Q: What does MGGAC give for a Sc_i⁰ center in Sc5GeSe5 in P-1, triclinic (33-atom cell)?
A: The density of states within about 0.4 eV of the Fermi level is 0.345 states/eV per atom.

Task: estimate the HSE06 hybrid DFT result for the (10-11) surface plane of BaV2F6 in P-31m, trigonal (14.3 Å film) (remark: not the ground state).
Answer: calculated band gap 2.64 eV

Q: What does r2SCAN+rVV10 give for a Sc_Ti center in TiWCo4 in P-6m2, hexagonal (1 in 6) (remark: doubtful: it includes the strain energy of another functional's geometry)?
A: The substitution energy is 0.27 eV.

Task: estimate the GGA-PBEsol result for the (010) surface plane of SrInClBr2 in P2_1/m, monoclinic (9.4 Å film).
Answer: surface energy 0.20 J/m2